DFT results

PET-MAD-S 1.6 (machine-learned potential) gives Y2TaNbSi2 [P-4m2] (remark: without LO-TO splitting) a maximum zone-center phonon frequency (no LO-TO splitting) of 291 cm⁻¹.
GGA-PBEsol predicts that Co5Pt [No. 189] (remark: without LO-TO splitting) has a maximum zone-center phonon frequency (no LO-TO splitting) of 278 cm⁻¹.
SevenNet-0 (machine-learned potential) gives Ni2Sb2SrZr [No. 160] (remark: without LO-TO splitting) a maximum zone-center phonon frequency (no LO-TO splitting) of 244 cm⁻¹.
MACE-MPA-0+D3(BJ) (machine-learned potential) gives Hg2InLiS4 [No. 31] (remark: without LO-TO splitting) a maximum zone-center phonon frequency (no LO-TO splitting) of 405 cm⁻¹.